Simulation summary

Task: estimate the MEAM (force field) result for tetragonal Pd2Co3 (space group I4/mmm).
Answer: lowest zone-center optical phonon frequency (negative if imaginary) 114.3 cm-1

Task: estimate the GGA-PBEsol result for orthorhombic AlGaInAs3 (space group Imm2).
Answer: lowest zone-center optical phonon frequency (negative if imaginary) 56.53 cm-1